Q: What does DFT (r2SCAN) give for the CsReCl6 (11-20) surface (space group R-3, no. 148) (film 9.3 angstroms in thickness)?
A: The net spin moment is 0.25 μB per atom.

Task: estimate the DFT (r2SCAN) result for copper sulfate (space group P-42c, no. 112).
Answer: net spin moment 0.17 μB per atom

Task: estimate the DFT-PBEsol result for the BaRuPtO6 (11-20) surface (space group P312, no. 149) (film 7.9 angstroms in thickness).
Answer: net spin moment 0.18 μB per atom

Q: What does vdW-DF-cx give for MgYLuNi9 (space group R3m, no. 160) (remark: doubtful)?
A: The net spin moment is 0.00 μB per atom.